{"formula": "bare Mo(100) surface", "case": "recoil ejection of Mo from the surface, kick along the outward normal to the Mo atom, which has 9 Mo-Mo bonds to the surface and is outermost, 0.79 nm² cell at 0 K, one trajectory after a recoil of 6.766 eV", "xc": "r²SCAN molecular dynamics", "highest force resisting the escape of Mo from the surface [eV/Å]": 3.39, "height gained by the molybdenum atom at the force maximum [Å]": 0.46, "outgoing angle θ_out measured from the normal as the Mo gets clear of the surface [degrees]": 29, "in-plane Ek of the Mo recoil as it escapes the surface [eV]": 0.10, "instantaneous kinetic energy of the substrate atoms as the Mo breaks clear [eV]": 0.27, "maximum slab-atom displacement d_max as the Mo clears the surface [Å]": 0.30}